crystal; symmetry; system; functional; remark; result
HfSeTe; C2/m; -; SCAN+rVV10; doubtful: the average over energy may be far from the value at the Fermi level itself, and can even change the other way; density of states within about 0.4 eV of the Fermi level 0.120 states/eV per atom
Y₂In₂SeS₅; Cm; -; HSE06+D3; -; volume 26 Å³ per atom
Zr₃Ge (zirconium germanide); P1; -; AM05; -; density of states within about 0.4 eV of the Fermi level 0.994 states/eV per atom
CoTeI; C2/m; two-dimensional (2D) nanosheet, layer count 1; r²SCAN+rVV10; -; formation energy -0.2 eV per atom
Co6Ga5Ge; Cmmm; (010) surface, 12.1 Å film; DFT (PBEsol); -; surface energy 1.4 J/m²
Li₂BaAsP; Fmm2; -; vdW-DF-cx; -; volume 21 Å³ per atom
Sn3Se4; C2/m; (110) surface, 7.6 Å film; DFT (r2SCAN); -; ionization potential 5.2 eV
Cu₆TaVTe₈ (copper tantalum vanadium telluride); P4̄m2; Sb substitutional on Te (next to 3 Cu and 1 V), doped with 6.25% antimony; DFT (r2SCAN); -; "lattice constant a 8.389 Å; lattice constant c 5.931 Å; mean distance from the doped site to its 4 nearest neighbours 2.562 Å; change in volume per atom -0.075 %"
VWGeSi3; P4mm; As substituting for Ge, 1 in 4; DFT (LDA); -; density of states within about 0.4 eV of the Fermi level 0.309 states/eV per atom
Ti-V-Ga compound Ti₅VGa₆; Immm; (001) facet, film 11.7 angstroms in thickness; DFT (PBEsol); -; density of states within about 0.2 eV of the Fermi level 0.753 states/eV per atom
Sc4Pt3Ag; R-3m; neutral H interstitial, 32-atom cell, from the pure elements; DFT (r2SCAN); -; formation energy 0.0 eV
Hf₂Ti₃C₄ (hafnium titanium carbide); C2/m; -; DFT (LDA); -; density of states within about 0.4 eV of the Fermi level 0.281 states/eV per atom
Ca2VO4; -; (010) film, about 14 Å thick (on the ordered crystal's own axes), with Mg for the outermost Ca; DFT (PBEsol); -; net magnetic moment 0.1 μB per atom
Zr-Pt-Pd-Al compound Zr₃PtPd₂Al₃; P31m; -; DFT (PBEsol); -; density of states within about 0.4 eV of the Fermi level 0.654 states/eV per atom
Co₆HfZr₂Si₆ (cobalt hafnium zirconium silicide); I4/mmm; -; vdW-DF-cx; doubtful: it includes the strain energy of another functional's geometry; formation energy -0.8 eV per atom
YPdAs (yttrium palladium arsenide); P4/nmm; Sb substitutional on As, substitution level 1/8; r²SCAN+SOC; -; substitution energy 0.6 eV